DFT results

Ga₄P₃As (space group Cmc2₁), Vac_As⁰ center, 32-site supercell | r2SCAN | mean radial displacement of the defect's first coordination shell (positive outward): -0.188 Å | largest displacement magnitude among host-lattice atoms: 0.441 Å
WPd₁₂In₃ (space group P4/mmm), Vac_Pd⁰ center (site 4 of 5), 32-site supercell | r2SCAN | mean radial displacement of the defect's first coordination shell (positive outward): -0.054 Å | largest displacement magnitude among host-lattice atoms: 0.201 Å
Au₃GaSn(010) (space group P2₁/m), film thickness 6.3 Å | r²SCAN+SOC (remark: doubtful: it includes the strain energy of another functional's geometry) | γ_surf: 0.76 J/m2
FrCuF₃(100) (space group I4/mcm), film thickness 13.3 Å | r2SCAN | γ_surf: 0.23 J/m2
HfSiO4 (space group I41/amd), Mn substituting for Hf, 1 in 6 | r2SCAN | a-axis length: 6.513 Å | c lattice constant: 5.983 Å | mean dopant–neighbour distance over the 8 closest atoms: 2.184 Å | per-atom volume change ΔV/V_0: -1.024 %
Y₂Ir₃Ga (space group R3̄m) | HSE06 | density of states within about 0.4 eV of the Fermi energy: 0.463 states/eV per atom
Nb2MoCN2 (space group P3m1), neutral N-on-C antisite, 24-atom cell | r2SCAN | density of states within about 0.4 eV of the Fermi energy: 0.144 states/eV per atom
Zr3Pt2AuAl3 (space group P-62m) | rVV10 (remark: doubtful: it includes the strain energy of another functional's geometry) | formation enthalpy: -0.83 eV atom⁻¹